Simulation summary

Formula, Symmetry, Case, experimental value, Method, Remark, Result
HfAuGe, I4/mmm, on the lattice of HfCuGe, -, DFT (PBEsol), -, density of states within about 0.2 eV of the Fermi level 0.267 states/eV per atom
trigonal CrHf4N6Nb, No. 164, -, -, DFT (PBEsol), -, net magnetic moment 0.15 μB per atom
tetragonal ordered HgS0.5Se0.5, No. 129, on the lattice of Pb2SSe, -, DFT (PBEsol), -, mean distance to the nearest neighbour 2.575 Å; mean distance from the Hg site to its 6 nearest neighbours 2.982 Å
trigonal F6Mg2Sr, No. 164, -, -, HSE06@PBE, -, calculated smallest direct gap 8.660 eV
alpha-calcium difluoride, -, +1% uniaxial strain along [001], "unstrained CaF2 (fluorite, Fm-3m): smallest direct gap 11.7 eV (single crystal, Γ15-Γ1 interband transition, above exciton peak, reflection spectra)", GW (G0W0@PBE), -, calculated smallest direct gap 10.93 eV
monoclinic Ge2MgN4Sn, No. 8, -, -, DFT (PBEsol), -, density 5.364 g/cm³; mean distance to the nearest neighbour 1.909 Å; lattice constant a 8.929 Å; lattice constant b 5.576 Å; lattice constant c 5.118 Å; β of the conventional cell 123.2 °
cubic BaSnO3, Pm-3m, "+1% uniaxial strain along [001], other dimensions held", -, CHGNet 0.3.0+D3(BJ) (machine-learned potential), -, "energy relative to the unstrained cell 1.060 meV/atom; uniaxial stress, positive in tension 2.318 GPa"
Eu2HgIn, Fm-3m, -, -, r2SCAN meta-GGA, doubtful, density of states within about 0.2 eV of the Fermi level 1.453 states/eV per atom; spin polarisation near the Fermi level 56.89 %
rhombohedral ordered Ge0.125Si0.875, No. 160, -4.5% biaxial strain in the (0001) plane, -, Tersoff (force field), -, volume 19.1 Å³ per atom
rock-salt GeSe, Fm-3m, -, a = 5.73 Å (high-temperature cubic B1); GeSe (Pnma): density 5.6 g/cm³, DFT (PBEsol), -, density 5.875 g/cm³; mean distance to the nearest neighbour 2.777 Å; lattice constant a 5.555 Å; mean distance from the Se site to its 6 nearest neighbours 2.777 Å
hexagonal CuFe, No. 187, -1% biaxial strain in the (10-10) plane, -, MACE-MPA-0 (machine-learned potential), -, volume 11.8 Å³ per atom
orthorhombic CoRu, No. 63, -, -, PET-OMat-S (machine-learned potential), -, formation energy 0.14 eV per atom